Computed values

| Crystal | System | Functional | Remark | Initial-state chemical shift of the Zn 1s binding energy from its mean in the defect-free film [eV] | Zn 1s BE shift (initial state only, same atom, defective minus pristine) [eV] |
|---|---|---|---|---|---|
| In-Ga-Zn oxide (amorphous, 5:1:6 metal atomic ratio) | Zn atom (bonded to 4 O; 2.53 Å from the defect) at interstitial H (charge -1; as H on metal; nearest metals Zn at 1.7 Å, Zn at 1.9 Å, In at 2.3 Å, Zn at 2.5 Å and Zn at 3.1 Å) | r2SCAN | not checked against measurements; a learned potential made the glass; usually not the lowest form at this charge; includes a lasting rearrangement of the glass; without the cell's charged background, about 0.2 eV higher per unit of positive charge; with the core hole its sign may differ | 0.23 | 0.08 |
| amorphous InZnO_x (In/Zn = 1/5) | Zn atom (bonded to 4 O; 3.26 Å from the defect) at interstitial H (charge +1; as a hydroxyl; nearest metals Zn at 2.4 Å, Zn at 2.6 Å, Zn at 2.6 Å, Zn at 2.8 Å and Zn at 2.9 Å) | r2SCAN | not checked against measurements; a learned potential made the glass; includes a lasting rearrangement of the glass; without the cell's charged background, about 0.2 eV higher per unit of positive charge; with the core hole its sign may differ | 0.32 | -0.11 |
| In-Ga-Zn oxide (amorphous, 1:3:2 metal atomic ratio) | Zn atom (bonded to 4 O; 3.30 Å from the defect) at an O vacancy (charge 0; the missing O was bonded to 1 In and 2 Ga; nearest metals Ga at 1.6 Å, Ga at 1.8 Å, In at 2.5 Å, Ga at 3.0 Å and Zn at 3.2 Å) | r2SCAN | not checked against measurements; a learned potential made the glass; with the core hole its sign may differ | -0.23 | 0.15 |
| In-Ga-Zn oxide (amorphous, 2:1:3 metal atomic ratio) | Zn atom (neighbours O at 1.91, 1.95, 2.12, 2.24 and 2.31 Å; nearest metal Zn at 2.67 Å; 3.49 Å from the defect) at an O vacancy (charge +2; the missing O was bonded to 3 In and 1 Zn; nearest metals In at 2.3 Å, In at 2.3 Å, In at 2.4 Å, Zn at 2.8 Å and Zn at 3.3 Å) | r2SCAN | not checked against measurements; a learned potential made the glass; without the cell's charged background, about 0.2 eV higher per unit of positive charge; with the core hole its sign may differ | 0.24 | 0.48 |
| In-Ga-Zn oxide (amorphous, 2:1:1 metal atomic ratio) | Zn atom (bonded to 4 O; 2.68 Å from the defect) at interstitial H (charge -1; as H on metal; nearest metals In at 1.8 Å, In at 1.9 Å, Zn at 2.7 Å, Zn at 3.0 Å and In at 3.2 Å) | r2SCAN | not checked against measurements; a learned potential made the glass; usually not the lowest form at this charge; without the cell's charged background, about 0.2 eV higher per unit of positive charge; with the core hole its sign may differ | -0.31 | -0.06 |
| amorphous In-Ga-Zn oxide (In:Ga:Zn = 1:3:6) | Zn atom (bonded to 4 O; 3.87 Å from the defect) at an O vacancy (charge +2; the missing O was bonded to 1 Ga and 3 Zn; nearest metals Zn at 2.3 Å, Zn at 2.5 Å, Zn at 2.6 Å, Ga at 2.8 Å and Zn at 3.2 Å) | r2SCAN | not checked against measurements; a learned potential made the glass; includes a lasting rearrangement of the glass; without the cell's charged background, about 0.2 eV higher per unit of positive charge; with the core hole its sign may differ | 0.41 | 0.11 |
| amorphous GaZnO_x (Ga/Zn = 1/5) | Zn atom (bonded to 4 O; 3.19 Å from the defect) at interstitial H (charge -1; as H on metal; nearest metals Zn at 1.6 Å, Zn at 1.6 Å, Zn at 2.8 Å, Zn at 2.9 Å and Zn at 3.2 Å) | r2SCAN | not checked against measurements; a learned potential made the glass; usually not the lowest form at this charge; includes a lasting rearrangement of the glass; without the cell's charged background, about 0.2 eV higher per unit of positive charge; with the core hole its sign may differ | -0.43 | -0.18 |
| In-Ga-Zn oxide (amorphous, 2:3:1 metal atomic ratio) | Zn atom (bonded to 4 O; 3.42 Å from the defect) at interstitial H (charge -1; as a hydroxyl; nearest metals Zn at 2.4 Å, In at 2.5 Å, In at 2.5 Å, Ga at 2.7 Å and Ga at 2.7 Å) | r2SCAN | not checked against measurements; a learned potential made the glass; metals trap two of the electrons, and in HSE06 such forms are almost never as stable as charge +1; without the cell's charged background, about 0.2 eV higher per unit of positive charge; with the core hole its sign may differ | 0.12 | -0.19 |
| amorphous GaZnO_x (Ga/Zn = 5/1) | Zn atom (bonded to 5 O; 3.86 Å from the defect) at an O vacancy (charge +2; the missing O was bonded to 3 Ga; nearest metals Ga at 2.0 Å, Ga at 2.2 Å, Ga at 2.2 Å, Ga at 3.1 Å and Ga at 3.6 Å) | r2SCAN | not checked against measurements; a learned potential made the glass; without the cell's charged background, about 0.2 eV higher per unit of positive charge; with the core hole its sign may differ | -0.14 | 0.12 |
| amorphous phase of InGaZnO₄ (3 K/ps quench) | Zn atom (neighbours O at 1.96, 2.00, 2.06 and 2.22 Å; H at 1.74 Å; nearest metal In at 2.86 Å; 1.74 Å from the defect) at an O vacancy with one H 2.4 Å away (charge -1; as H on metal; the missing O was bonded to 2 Ga and 1 Zn; the metals nearest to the vacant site are Zn at 1.4 Å, Ga at 1.4 Å, Ga at 2.0 Å, Zn at 3.4 Å and Zn at 3.7 Å) | r2SCAN | not checked against measurements; a learned potential made the glass; it may ionize in a larger cell; metals trap two of the electrons, and in HSE06 such forms are almost never as stable as charge +1; without the cell's charged background, about 0.2 eV higher per unit of positive charge; with the core hole its sign may differ | -0.14 | -0.29 |
| amorphous GaZnO_x (Ga/Zn = 1/2) | Zn atom (bonded to 4 O; 2.95 Å from the defect) at an O vacancy (charge +2; the missing O was bonded to 1 Ga and 2 Zn; nearest metals Zn at 2.1 Å, Zn at 2.1 Å, Ga at 2.5 Å, Zn at 2.9 Å and Zn at 3.3 Å) | r2SCAN | not checked against measurements; a learned potential made the glass; includes a lasting rearrangement of the glass; without the cell's charged background, about 0.2 eV higher per unit of positive charge; with the core hole its sign may differ | 0.08 | 0.16 |
| In-Ga-Zn oxide (amorphous, 1:1:2 metal atomic ratio) | Zn atom (bonded to 4 O; 3.07 Å from the defect) at an O vacancy with one H 2.2 Å away (charge -1; as H on metal; the missing O was bonded to 2 Ga and 1 Zn; the metals nearest to the vacant site are Ga at 1.6 Å, Zn at 1.7 Å, Ga at 2.7 Å, Zn at 3.1 Å and Zn at 3.2 Å) | r2SCAN | not checked against measurements; a learned potential made the glass; metals trap two of the electrons, and in HSE06 such forms are almost never as stable as charge +1; includes a lasting rearrangement of the glass; without the cell's charged background, about 0.2 eV higher per unit of positive charge; with the core hole its sign may differ | -0.36 | -0.25 |
| amorphous GaZnO_x (Ga/Zn = 2/1) | Zn atom (bonded to 4 O; 3.96 Å from the defect) at an O vacancy (charge +2; the missing O was bonded to 2 Ga and 1 Zn; nearest metals Zn at 2.2 Å, Ga at 2.7 Å, Ga at 3.3 Å, Ga at 3.5 Å and Zn at 3.5 Å) | r2SCAN | not checked against measurements; a learned potential made the glass; without the cell's charged background, about 0.2 eV higher per unit of positive charge; with the core hole its sign may differ | -0.01 | -0.06 |
| In-Ga-Zn oxide (amorphous, 1:4:1 metal atomic ratio) | Zn atom (bonded to 5 O; 3.93 Å from the defect) at interstitial H (charge -1; as H on metal; nearest metals In at 1.9 Å, In at 2.1 Å, Ga at 2.8 Å, In at 3.0 Å and Ga at 3.0 Å) | r2SCAN | not checked against measurements; a learned potential made the glass; usually not the lowest form at this charge; without the cell's charged background, about 0.2 eV higher per unit of positive charge; with the core hole its sign may differ | -0.28 | -0.23 |
| amorphous GaZnO_x (Ga/Zn = 1/1) | Zn atom (bonded to 4 O; 2.09 Å from the defect) at an O vacancy (charge 0; the missing O was bonded to 2 Ga and 1 Zn; nearest metals Ga at 1.2 Å, Ga at 1.6 Å, Zn at 2.1 Å, Zn at 2.8 Å and Ga at 3.2 Å) | r2SCAN | not checked against measurements; a learned potential made the glass; with the core hole its sign may differ | 0.78 | 0.51 |
| amorphous InZnO_x (In/Zn = 1/1) | Zn atom (bonded to 4 O; 3.45 Å from the defect) at interstitial H (charge +1; as a hydroxyl; nearest metals In at 2.6 Å, In at 2.7 Å, In at 2.7 Å, In at 2.8 Å and In at 2.9 Å) | r2SCAN | not checked against measurements; a learned potential made the glass; without the cell's charged background, about 0.2 eV higher per unit of positive charge; with the core hole its sign may differ | 0.05 | 0.05 |
| amorphous In-Ga-Zn oxide (In:Ga:Zn = 1:2:1) | Zn atom (bonded to 4 O; 2.40 Å from the defect) at interstitial H (charge -1; as a hydroxyl; nearest metals Zn at 2.3 Å, Zn at 2.4 Å, Zn at 2.6 Å, Ga at 2.8 Å and Ga at 3.5 Å) | r2SCAN | not checked against measurements; a learned potential made the glass; metals trap two of the electrons, and in HSE06 such forms are almost never as stable as charge +1; includes a lasting rearrangement of the glass; without the cell's charged background, about 0.2 eV higher per unit of positive charge; with the core hole its sign may differ | -0.37 | 0.12 |
| amorphous In-Zn oxide (In:Zn = 1:2) | Zn atom (neighbours O at 1.95, 1.97 and 1.98 Å; H at 1.65 Å; nearest metal In at 2.87 Å; 1.64 Å from the defect) at interstitial H (charge -1; as H on metal; nearest metals Zn at 1.6 Å, In at 2.2 Å, Zn at 2.4 Å, Zn at 3.1 Å and In at 3.3 Å) | r2SCAN | not checked against measurements; a learned potential made the glass; usually not the lowest form at this charge; without the cell's charged background, about 0.2 eV higher per unit of positive charge; with the core hole its sign may differ | 0.01 | -0.17 |
| In-Ga-Zn oxide (amorphous, 1:1:4 metal atomic ratio) | Zn atom (bonded to 4 O; 3.86 Å from the defect) at an O vacancy with one H 4.2 Å away (charge -1; as H on metal; the missing O was bonded to 1 In and 3 Zn; the metals nearest to the vacant site are Ga at 1.5 Å, In at 1.8 Å, Zn at 2.5 Å, Zn at 2.6 Å and Zn at 3.3 Å) | r2SCAN | not checked against measurements; a learned potential made the glass; metals trap two of the electrons, and in HSE06 such forms are almost never as stable as charge +1; without the cell's charged background, about 0.2 eV higher per unit of positive charge; with the core hole its sign may differ | 0.46 | 0.02 |
| amorphous In-Ga-Zn oxide (In:Ga:Zn = 3:1:1) | Zn atom (bonded to 4 O; 3.11 Å from the defect) at interstitial H (charge -1; as a hydroxyl; nearest metals Ga at 2.4 Å, In at 2.5 Å, In at 2.6 Å, Ga at 2.9 Å and In at 3.1 Å) | r2SCAN | not checked against measurements; a learned potential made the glass; it may ionize in a larger cell; metals trap two of the electrons, and in HSE06 such forms are almost never as stable as charge +1; includes a lasting rearrangement of the glass; without the cell's charged background, about 0.2 eV higher per unit of positive charge; with the core hole its sign may differ | 0.27 | 0.21 |
| amorphous In-Ga-Zn oxide (In:Ga:Zn = 3:1:2) | Zn atom (bonded to 4 O; 3.98 Å from the defect) at an O vacancy (charge 0; the missing O was bonded to 4 In; nearest metals In at 2.0 Å, In at 2.1 Å, In at 2.2 Å, In at 2.6 Å and Ga at 3.5 Å) | r2SCAN | not checked against measurements; a learned potential made the glass; includes a lasting rearrangement of the glass; with the core hole its sign may differ | -0.17 | 0.19 |
| amorphous InZnO_x (In/Zn = 2/1) | Zn atom (bonded to 4 O; 3.50 Å from the defect) at an O vacancy (charge 0; the missing O was bonded to 3 In; nearest metals In at 1.9 Å, In at 2.0 Å, In at 2.5 Å, Zn at 3.0 Å and Zn at 3.1 Å) | r2SCAN | not checked against measurements; a learned potential made the glass; with the core hole its sign may differ | 0.49 | 0.14 |
| amorphous InZnO_x (In/Zn = 1/3) | Zn atom (bonded to 5 O; 3.98 Å from the defect) at an O vacancy with one H 2.2 Å away (charge -1; as H on metal; the missing O was bonded to 1 In and 3 Zn; the metals nearest to the vacant site are Zn at 1.6 Å, In at 1.9 Å, Zn at 2.1 Å, Zn at 2.2 Å and Zn at 3.2 Å) | r2SCAN | not checked against measurements; a learned potential made the glass; the structure isn't a minimum in HSE06; it may ionize in a larger cell; metals trap two of the electrons, and in HSE06 such forms are almost never as stable as charge +1; without the cell's charged background, about 0.2 eV higher per unit of positive charge; with the core hole its sign may differ | -0.09 | -0.12 |
| In-Ga-Zn oxide (amorphous, 2:1:2 metal atomic ratio) | Zn atom (bonded to 5 O; 2.79 Å from the defect) at an O vacancy holding one H (charge +1; as H on metal; the missing O was bonded to 2 Ga and 1 Zn; nearest metals Ga at 1.7 Å, Zn at 2.1 Å, Ga at 2.8 Å, Zn at 2.9 Å and In at 3.4 Å) | r2SCAN | not checked against measurements; a learned potential made the glass; includes a lasting rearrangement of the glass; without the cell's charged background, about 0.2 eV higher per unit of positive charge; with the core hole its sign may differ | -0.34 | 0.20 |
| In-Ga-Zn oxide (amorphous, 10:1:1 metal atomic ratio) | Zn atom (neighbours O at 1.96, 2.04, 2.08, 2.22 and 2.26 Å; nearest metal In at 2.99 Å; 1.74 Å from the defect) at an O vacancy (charge +2; the missing O was bonded to 2 In and 1 Zn; nearest metals Zn at 1.7 Å, In at 2.5 Å, In at 2.6 Å, In at 3.4 Å and In at 3.5 Å) | r2SCAN | not checked against measurements; a learned potential made the glass; without the cell's charged background, about 0.2 eV higher per unit of positive charge; with the core hole its sign may differ | 0.65 | 1.01 |
| In-Ga-Zn oxide (amorphous, 3:2:1 metal atomic ratio) | Zn atom (bonded to 4 O; to 5 O without the defect; 3.47 Å from the defect) at an O vacancy holding one H (charge -1; as H on metal; the missing O was bonded to 1 In and 2 Ga; nearest metals Ga at 1.8 Å, In at 2.4 Å, Ga at 2.8 Å, In at 3.4 Å and Ga at 3.5 Å) | r2SCAN | not checked against measurements; a learned potential made the glass; it may ionize in a larger cell; metals trap two of the electrons, and in HSE06 such forms are almost never as stable as charge +1; without the cell's charged background, about 0.2 eV higher per unit of positive charge; with the core hole its sign may differ | 0.26 | 0.07 |